We ran PET-OMat-S (machine-learned potential) on CaTi$_2$In$_2$Ga$_2$ (Imm2, orthorhombic) and found that its shear modulus (Hill average) is 37.71 GPa, its Young's modulus (Hill average) is 95.43 GPa, its highest zone-centre vibration of the computed cell is 249.6 cm⁻¹, its energy of mixing from CaTi2Ga4 and CaTi2In4 in the I4/mmm structure is 28.56 meV/atom, its Poisson's ratio (Hill average) is 0.266 and its longitudinal speed of sound in a polycrystal is 4.479 km/s.

When Sc$_3$As$_2$S (C2/c, monoclinic) is calculated with PET-OMat-S (machine-learned potential), the shear modulus (Hill average) is 55.68 GPa, the Young's modulus (Hill average) is 137.7 GPa, the highest zone-centre vibration of the computed cell is 266.2 cm⁻¹, the Poisson's ratio (Hill average) is 0.237, the longitudinal speed of sound in a polycrystal is 6.029 km/s and the transverse speed of sound in a polycrystal is 3.541 km/s.

When Ga$_2$Al$_2$B$_2$As$_5$P (C2, monoclinic) is calculated with PET-OMAD-S (machine-learned potential), the shear modulus (Hill average) is 48.44 GPa, the Young's modulus (Hill average) is 122.1 GPa, the highest zone-centre vibration of the computed cell is 594.7 cm⁻¹, the energy of mixing from GaAlBP3 and GaAlBAs3 in the Imm2 structure is 6.872 meV/atom, the Poisson's ratio (Hill average) is 0.261 and the Vickers hardness (empirical estimate) is 7.314 GPa.

We ran DFT-PBEsol on Ag2SiTe3 (Cc) and found that its shear modulus (Hill average) is 15.17 GPa, its Young's modulus (Hill average) is 41.14 GPa, its Poisson's ratio (Hill average) is 0.356, its longitudinal speed of sound in a polycrystal is 3.383 km/s and its transverse speed of sound in a polycrystal is 1.601 km/s.